gamma-MgH2 (Pbcn)
functional: DFT-r2SCAN
net magnetic moment μ: 0.00 μ_B/atom

Y5Si3 (P63/mcm), interstitial He
functional: DFT-r2SCAN
single-atom helium binding energy in the host: -1.45 eV
ΔV_rel(He_i): 4.6 Å³
net cell magnetic moment change ΔM for one added He atom: 0.00 μ_B

rock-salt YN
functional: DFT-r2SCAN
net magnetic moment μ: 0.00 μ_B/atom

(001)-oriented α-TiNBr surface (Pmmn)
functional: r2SCAN+rVV10
ionization potential (IP): 6.57 eV

Si: silicon with 1 Pt and 1 H added, structure 152a02
functional: DFT-r2SCAN
ΔE vs. initial structure: -0.98 eV

spinel Li2MoO4
functional: DFT-r2SCAN
calculated min. direct gap: 4.41 eV

gallium-doped silicon grown at 1200 °C with a dopant concentration of 10^19.71 cm⁻³
functional: HSE (25% exact exchange in Si, 33% in Ge) defect energies with mass action
remark: in holes, at the solubility limit
log₁₀ of the upper limit on doping in cm⁻³: 20.06

barium defect in GaN
functional: VASP (PBE+U)
defect level above the VBM: 1.216 eV
nonradiative hole capture barrier: 0.321 eV
log10 hole capture coefficient: -9.07 cm³/s
DLTS peak temperature Tm: 579 K

K2 S3 Ti1 (C2/c)
functional: r2SCAN+rVV10
cell volume per atom: 25.9 Å³/atom

1 µm of Ga4AsP3, doped to 1e15 cm⁻³
functional: DFT-PBEsol
ΔE vs. binaries: 6.5 meV/atom

YbPt2Si2 (I4/mmm), (100) surface
functional: DFT-r2SCAN
electron work function: 4.26 eV

lone Sn in HfO2 at Δμ(O) = −1 eV
functional: VASP (HSE06 single points, Freysoldt)
remark: Fermi level 2 eV below the conduction edge
formation energy E_f: 0.600 eV

As2 Cd1 Sr2 (Cmc2_1), neutral V_Cd center, Cd-rich
functional: DFT-r2SCAN
formation energy: 2.29 eV

(110)-oriented Si1 Tc2 W1 surface (Fm-3m)
functional: r2SCAN+rVV10
E_surf: 3.11 J m-2

ZnO, doped with 10^15 cm⁻³ Ag, grown at 800 °C with anion share 1
functional: our DFT code (r2SCAN)
remark: an upper limit
log10 of the compensating charge concentration in cm⁻³: 12

TbFe2Si2 (I4/mmm), (105) surface
functional: DFT-r2SCAN
E_surf: 1.85 J m-2